Formula & Symmetry & System & Theory & Remark & Result \\
\hline
Co2CuAl3 (110) surface & P4/mmm & 10.0 Å thick layer & HSE06 hybrid DFT & doubtful: it includes the strain energy of another functional's geometry & surface energy γ 1.26 J/m² \\
In3N2P & Cmc21 & Ga substituting for In (site 3 of 3), 1 in 12 & DFT (PBEsol) & - & electronic DOS in a window of about ±0.4 eV centered on the Fermi energy 0.064 states/eV per atom \\